{"compound": "tetragonal ZnSiAs2(100) on a cubic SrO(100) substrate", "method": "r2SCAN+rVV10 with HSE06 band edges", "valence band offset (film relative to the substrate) [eV]": 1.47, "conduction band offset (film relative to the substrate) [eV]": -1.61}